DFT results

At the DFT-r2SCAN level, RbN (P2_1/m) (remark: the magnetic order is undecided) shows a net spin moment of 0.0 μB/atom. At the DFT-r2SCAN level, Sr2Pd6Cu (R-3m) shows a net spin moment of 0.0 μB/atom. According to DFT-r2SCAN, Hf2GeO2 (P2_1/m) has a net spin moment of 0.0 μB/atom. According to DFT-HSE06, Ni2NbO5 (P-1) has a net spin moment of 0.0 μB/atom. According to DFT-HSE06, Ba3Sr6La6Al6Re4O35 (Immm) (remark: the magnetic order is undecided) has a net spin moment of 0.0 μB/atom. According to r²SCAN+rVV10, Rb2CuS2 (Immm) has a net spin moment of 0.0 μB/atom. According to DFT-r2SCAN, Tl2W2O7 (P2_1/c) has a net spin moment of 0.0 μB/atom. According to DFT-r2SCAN, Zr2Fe2Sn (P4/mbm) has a net spin moment of 0.7 μB/atom.